Simulation summary

Q: What does HSE06 give for substitutional cobalt on the nickel site (site 1 of 2) in Ni<sub>4</sub>ZnO<sub>8</sub> [R-3m, rhombohedral] (sublattice concentration 1/8) (remark: not the ground state)?
A: The net spin moment of the cell is 3 μB and the largest spin moment on one atom is 1.731 μB.

Task: estimate the SOGGA11 result for substitutional bismuth on the molybdenum site in MoO<sub>3</sub>-II (sublattice concentration 1/8).
Answer: net spin moment of the cell 1 μB and largest spin moment on one atom 0.738 μB

Task: estimate the r²SCAN result for a neutral Al vacancy in Sc3InAl2N6 [P2/m] (24-atom cell) (remark: doubtful: the cell, or its vacuum, may be too small for this result).
Answer: net spin moment of the cell 0.999 μB and largest spin moment on one atom 0.259 μB

Task: estimate the DSH result for Pb substituting for Al (site 2 of 4) in Ga2Al4AsSb5 [P3m1] (1 in 16) (remark: doubtful).
Answer: net spin moment of the cell 0.000 μB and largest spin moment on one atom 0.000 μB

Q: What does TASK give for substitutional chromium on the magnesium site in MgB<sub>4</sub> [Pnma, orthorhombic] (sublattice concentration 1/8) (remark: doubtful: the moment doesn't fit the electron count, so bands are partly filled on this k-mesh)?
A: The net spin moment of the cell is 4.224 μB and the largest spin moment on one atom is 3.956 μB.

Q: What does r²SCAN give for substitutional sulfur on the nitrogen site in CsCdN<sub>3</sub>O<sub>6</sub> [R3, rhombohedral] (doped with 8.33% sulfur)?
A: The net spin moment of the cell is 1 μB and the largest spin moment on one atom is 0.172 μB.

Task: estimate the r²SCAN result for a neutral selenium-site vacancy in CaFeOSe [P2<sub>1</sub>, monoclinic] (32-atom supercell).
Answer: net spin moment of the cell 0.000 μB and largest spin moment on one atom 3.200 μB

Q: What does PBEsol give for substitutional bismuth on the titanium site in MgTi<sub>2</sub>O<sub>5</sub> [C2/c, monoclinic] (sublattice concentration 1/12)?
A: The net spin moment of the cell is 1 μB and the largest spin moment on one atom is 0.145 μB.